First-principles data

According to HSE06 on r2SCAN+rVV10 geometries, La,Al-codoped polar orthorhombic (Pca2_1) ZrO2 with La on 3.12% and Al on 3.12% of the cation sites and compensating vacancies on 1.56% of the O sites (stress-free, one quasi-random Zr30LaAlO63 cell, lowest unconstrained path found for polarization reversal in 32 formula units) (remark: not checked against measurements) has an energy barrier to polarisation reversal, ΔEb of 15.1 meV per formula unit.
According to rev-vdW-DF2 with HSE06 band edges, P replacing In (PIn) in rhombohedral ZnInGaO4 in R3m, No. 160 (with the pure elements as reservoirs) (remark: not checked against measurements) has an E_form (EF at midgap) of -0.89 eV and a most stable charge state with the Fermi level at midgap of 2 e.
At the HISS level, a vacancy–Sn defect pair (VO–SnHf) in m-HfO2 (on the O site with 3 Hf neighbours at a mean 2.08 Å, net spin 0 μB at charge +2 and 1 μB at charge +1, in a metastable form at charge +2) (remark: one charge is never the lowest (negative U); this method missed its lab check) shows a (+2/+1) defect level above the top of the valence band of 3.86 eV and a (+2/+1) defect level below the bottom of the conduction band of 2.72 eV.
According to PBE0-D3(BJ)/SMD//B3LYP-D4 with 12 explicit outer waters, ligand substitution in water ([Ga(C6H4O2)(H2O)4]⁺ + C6H4O2²⁻ ⇄ [Ga(C6H4O2)2(H2O)]⁻ + 3 H2O) (ligand, in any protonation state: catecholate) (remark: the same calculation in ωB97M-V/SMD missed its lab check; the method's mean absolute error on like measurements is 2.2 log units) has a lg K for complex formation at 25 °C of 19.1.
According to a collision-limit estimate on ωB97M(2)//PBE0-D3(BJ) with Lindemann falloff, the gas-phase reaction AlHF2 → AlF2 + H (remark: not checked against measurements) has a log10 of the upper-bound first-order rate constant (s⁻¹) at 300 °C under 100 Pa of N2 of -19.7.
At the DFT (r2SCAN) level, a single interstitial W atom in a-W2N (relaxed from the largest voids, mean over sites) (remark: not checked against measurements; a learned potential made the glass; the glass settled further at some sites) shows a solution energy referenced to bulk W of 0.58 eV.
According to ωB97M-V//PBE0-D3(BJ), the gas-phase reaction GaMeCl2 → GaMeCl + Cl (remark: not checked against measurements) has a bond dissociation enthalpy (BDE) at 298 K of 425.6 kJ/mol, a reaction Gibbs free energy at 298 K and 1 bar of 386 kJ/mol, a reaction Gibbs free energy at 500 K and 1 bar of 358 kJ/mol and a reaction Gibbs free energy at 700 K and 1 bar of 331 kJ/mol.
At the r2SCAN with HSE06 band edges + a polaron self-interaction correction level, Al replacing Si (AlSi) in hafnon (HfSiO4) (remark: this method missed its lab check on levels) shows an E_ZPL (electron capture, initial charge 0) of 6.08 eV, a Franck–Condon shift for electron capture at charge 0 of 1.23 eV, an average phonon energy for electron capture in charge state 0 of 61 meV, a lower limit of the Huang-Rhys parameter for electron capture at q = 0 of 20.2, a classical barrier for electron capture by multiphonon emission at a center of charge 0 of 4.76 eV and a 300 K emission peak width (FWHM) for capture of a CBM electron by the 0 charge state of 0.71 eV.